Relaxed structures from a DFT study of AlEt3 adsorbed on bare GaAs(110)

They can include metastable forms and reference structures, such as a clean host or a free molecule. Learned potentials proposed many of the starting structures, and made any amorphous part.

A slab (AlAs30C6Ga30H15), relaxed in r2SCAN+rVV10 with the first 24 atoms held:
82
Lattice="11.9803 0 0 0 11.2952 0 0 0 29" pbc="T T F"
As 1.997 1.584 5
As 5.99 1.583 5.001
As 9.984 1.584 5
As 1.997 7.231 5
As 5.99 7.231 5
As 9.984 7.231 5
Ga 0 0.397 5.671
Ga 3.993 0.396 5.671
Ga 7.987 0.396 5.671
Ga 0 6.044 5.671
Ga 3.993 6.044 5.671
Ga 7.987 6.044 5.671
Ga 1.996 2.787 7.159
Ga 5.99 2.787 7.159
Ga 9.984 2.787 7.159
As 0 4.211 7.239
As 3.993 4.21 7.239
As 7.987 4.21 7.239
Ga 1.997 8.434 7.158
Ga 5.99 8.434 7.159
Ga 9.984 8.434 7.158
As 0 9.858 7.238
As 3.994 9.858 7.238
As 7.987 9.858 7.238
Ga 7.986 0 9.235
As 1.987 1.422 9.229
As 5.988 1.429 9.224
As 9.986 1.426 9.23
Ga 0.006 5.638 9.239
Ga 3.979 5.646 9.227
Ga 8.003 5.657 9.222
As 1.993 7.084 9.23
As 5.99 7.069 9.224
As 9.994 7.088 9.239
Ga 3.987 11.293 9.238
Ga 11.978 11.28 9.242
As 0.022 4.181 11.219
As 3.972 4.154 11.183
As 7.987 4.19 11.185
Ga 5.954 8.53 11.204
Ga 2 2.7 11.348
Ga 5.984 2.757 11.308
Ga 9.995 2.776 11.302
Ga 2.027 8.467 11.279
Ga 9.977 8.457 11.302
As 0.005 9.867 11.26
As 3.98 9.939 11.251
As 7.986 9.893 11.255
Ga 0.032 0.412 12.846
Ga 7.969 0.448 12.846
Ga 3.866 5.942 12.753
Ga 8.091 5.968 12.777
Ga 11.966 6.012 12.771
Ga 4.038 0.135 13.222
As 5.963 7.072 13.234
As 5.983 1.652 13.449
As 1.965 7.226 13.44
As 2.033 1.557 13.513
As 10 1.602 13.468
As 9.998 7.231 13.48
H 5.456 9.957 14.42
H 3.753 9.242 14.512
H 8.192 9.708 14.47
C 4.412 10.085 14.754
H 4.074 5.292 15.313
Al 5.562 8.195 15.454
C 7.99 9.972 15.519
H 7.407 10.899 15.536
H 8.963 10.2 15.965
C 4.233 10.699 16.139
H 4.846 0.302 16.238
C 7.254 8.834 16.228
C 4.404 5.594 16.316
H 7.914 7.958 16.28
H 3.192 10.997 16.277
H 5.427 5.223 16.425
H 3.271 7.437 16.353
C 4.304 7.111 16.516
H 3.777 5.039 17.019
H 4.485 10.038 16.978
H 7.069 9.115 17.272
H 4.524 7.345 17.566

A slab (AlAs30C6Ga30H15), relaxed in r2SCAN+rVV10 with the first 24 atoms held:
82
Lattice="11.9803 0 0 0 11.2952 0 0 0 29" pbc="T T F"
As 1.997 1.584 5
As 5.99 1.583 5.001
As 9.984 1.584 5
As 1.997 7.231 5
As 5.99 7.231 5
As 9.984 7.231 5
Ga 0 0.397 5.671
Ga 3.993 0.396 5.671
Ga 7.987 0.396 5.671
Ga 0 6.044 5.671
Ga 3.993 6.044 5.671
Ga 7.987 6.044 5.671
Ga 1.996 2.787 7.159
Ga 5.99 2.787 7.159
Ga 9.984 2.787 7.159
As 0 4.211 7.239
As 3.993 4.21 7.239
As 7.987 4.21 7.239
Ga 1.997 8.434 7.158
Ga 5.99 8.434 7.159
Ga 9.984 8.434 7.158
As 0 9.858 7.238
As 3.994 9.858 7.238
As 7.987 9.858 7.238
Ga 3.979 0.007 9.224
As 1.987 1.438 9.238
As 5.99 1.422 9.221
As 9.986 1.434 9.232
Ga 0.003 5.635 9.24
Ga 3.992 5.65 9.232
Ga 7.994 5.649 9.234
As 1.994 7.076 9.23
As 5.992 7.078 9.226
As 9.993 7.072 9.231
Ga 7.998 11.29 9.232
Ga 11.976 11.284 9.24
Ga 6.007 2.855 11.222
As 3.992 4.24 11.239
As 11.979 4.212 11.249
As 7.997 4.256 11.231
As 3.989 9.846 11.197
As 8.005 9.815 11.2
As 11.968 9.831 11.226
Ga 2.005 2.8 11.306
Ga 9.969 2.798 11.294
Ga 1.99 8.42 11.308
Ga 5.989 8.422 11.301
Ga 9.983 8.37 11.337
Ga 3.916 0.343 12.787
Ga 8.078 0.316 12.779
Ga 0.013 0.372 12.779
Ga 11.969 6.043 12.833
Ga 4.005 6.059 12.854
Ga 7.951 5.894 13.049
As 6.01 1.472 13.269
As 1.986 1.586 13.481
As 10.011 1.576 13.453
As 1.988 7.241 13.475
As 9.971 7.209 13.509
As 5.985 7.302 13.451
H 6.749 4.641 14.256
H 8.446 3.93 14.393
H 3.94 4.042 14.421
C 7.561 4.304 14.918
H 7.852 10.872 15.138
Al 6.542 2.627 15.516
C 4.061 4.297 15.487
H 4.627 5.234 15.549
H 3.054 4.507 15.863
H 8.297 6.154 15.908
C 7.825 5.193 16.134
H 6.406 10.778 16.125
C 7.453 11.096 16.142
C 4.773 3.164 16.231
H 4.12 2.281 16.251
C 7.614 1.279 16.507
H 8.675 1.548 16.467
H 6.894 5.412 16.662
H 8.482 4.677 16.839
H 7.991 10.428 16.821
H 4.893 3.452 17.284
H 7.324 1.404 17.56

A slab (AlAs30C6Ga30H15), relaxed in r2SCAN+rVV10 with the first 24 atoms held:
82
Lattice="11.9803 0 0 0 11.2952 0 0 0 29" pbc="T T F"
As 1.997 1.584 5
As 5.99 1.583 5.001
As 9.984 1.584 5
As 1.997 7.231 5
As 5.99 7.231 5
As 9.984 7.231 5
Ga 0 0.397 5.671
Ga 3.993 0.396 5.671
Ga 7.987 0.396 5.671
Ga 0 6.044 5.671
Ga 3.993 6.044 5.671
Ga 7.987 6.044 5.671
Ga 1.996 2.787 7.159
Ga 5.99 2.787 7.159
Ga 9.984 2.787 7.159
As 0 4.211 7.239
As 3.993 4.21 7.239
As 7.987 4.21 7.239
Ga 1.997 8.434 7.158
Ga 5.99 8.434 7.159
Ga 9.984 8.434 7.158
As 0 9.858 7.238
As 3.994 9.858 7.238
As 7.987 9.858 7.238
As 1.998 1.429 9.225
As 6 1.422 9.226
As 9.98 1.424 9.231
Ga 4.006 5.646 9.228
Ga 7.985 5.64 9.237
Ga 11.966 5.659 9.222
As 1.997 7.071 9.222
As 5.995 7.082 9.234
As 9.975 7.09 9.238
Ga 0 11.293 9.239
Ga 4.001 11.294 9.235
Ga 7.987 11.278 9.243
As 0 4.192 11.186
As 4.012 4.153 11.184
As 7.969 4.185 11.217
Ga 2.032 8.53 11.202
As 4.007 9.939 11.245
Ga 5.992 2.706 11.338
Ga 1.997 2.753 11.313
Ga 9.975 2.777 11.302
Ga 5.955 8.462 11.287
Ga 9.986 8.457 11.303
As -0.001 9.891 11.265
As 7.979 9.865 11.263
Ga 7.967 0.417 12.842
Ga 0.028 0.455 12.843
Ga 4.124 5.937 12.758
Ga 7.999 6.011 12.777
Ga 11.87 5.975 12.772
Ga 3.983 0.142 13.209
As 2.025 7.068 13.225
As 2.018 1.643 13.456
As 5.972 1.573 13.501
As 9.979 1.603 13.472
As 6.016 7.22 13.459
As 9.964 7.236 13.481
H 4.143 9.201 14.453
H 2.553 10.145 14.556
H 0.035 9.528 14.751
C 3.64 10.128 14.753
Al 2.201 8.352 15.373
H 3.428 5.399 15.631
C 0.48 9.247 15.72
H 11.763 8.498 16.119
C 4.045 10.67 16.118
H 5.133 10.718 16.182
H 1.135 11.272 16.234
H 3.664 0.388 16.258
H 4.33 7.565 16.547
C 3.077 5.802 16.587
C 0.518 10.469 16.647
H 2.027 5.511 16.678
C 3.268 7.322 16.666
H 11.502 10.89 16.812
H 3.699 10.071 16.968
H 3.628 5.276 17.371
H 0.93 10.219 17.628
H 3 7.669 17.672

A slab (AlAs30C6Ga30H15), relaxed in r2SCAN+rVV10 with the first 24 atoms held:
82
Lattice="11.9803 0 0 0 11.2952 0 0 0 29" pbc="T T F"
As 1.997 1.584 5
As 5.99 1.583 5.001
As 9.984 1.584 5
As 1.997 7.231 5
As 5.99 7.231 5
As 9.984 7.231 5
Ga 0 0.397 5.671
Ga 3.993 0.396 5.671
Ga 7.987 0.396 5.671
Ga 0 6.044 5.671
Ga 3.993 6.044 5.671
Ga 7.987 6.044 5.671
Ga 1.996 2.787 7.159
Ga 5.99 2.787 7.159
Ga 9.984 2.787 7.159
As 0 4.211 7.239
As 3.993 4.21 7.239
As 7.987 4.21 7.239
Ga 1.997 8.434 7.158
Ga 5.99 8.434 7.159
Ga 9.984 8.434 7.158
As 0 9.858 7.238
As 3.994 9.858 7.238
As 7.987 9.858 7.238
Ga 3.993 0.002 9.231
Ga 7.994 0.001 9.233
As 1.994 1.429 9.23
As 5.992 1.431 9.226
As 9.993 1.424 9.231
Ga 7.999 5.643 9.233
Ga 11.976 5.637 9.24
Ga 3.979 5.654 9.225
As 1.988 7.086 9.237
As 5.99 7.069 9.222
As 9.986 7.082 9.231
Ga 0.004 11.282 9.239
As 3.989 4.199 11.198
As 8.006 4.168 11.2
As 11.969 4.184 11.226
Ga 6.008 8.502 11.223
As -0.001 9.86 11.248
As 3.993 9.887 11.239
As 7.998 9.903 11.23
Ga 9.984 2.724 11.336
Ga 1.992 2.772 11.308
Ga 5.99 2.774 11.3
Ga 2.006 8.447 11.306
Ga 9.971 8.445 11.294
Ga 11.97 0.395 12.833
Ga 0.013 6.02 12.779
Ga 3.917 5.99 12.788
Ga 8.08 5.962 12.781
Ga 4.006 0.41 12.854
Ga 7.952 0.248 13.045
As 6.011 7.118 13.269
As 1.989 1.593 13.475
As 9.972 1.562 13.508
As 5.985 1.654 13.451
As 1.986 7.234 13.481
As 10.012 7.225 13.453
H 6.753 10.291 14.258
H 8.447 9.577 14.39
H 3.937 9.683 14.423
C 7.563 9.946 14.92
H 7.871 5.227 15.128
Al 6.544 8.272 15.516
C 4.062 9.941 15.489
H 4.63 10.877 15.546
H 8.299 0.504 15.904
H 3.057 10.153 15.867
H 6.419 5.121 16.107
C 7.464 5.443 16.131
C 7.834 10.835 16.134
C 4.774 8.807 16.232
H 4.122 7.925 16.252
C 7.617 6.92 16.502
H 8.678 7.195 16.466
H 6.907 11.049 16.672
H 8.001 4.774 16.809
H 8.501 10.322 16.831
H 4.895 9.095 17.285
H 7.325 7.04 17.555
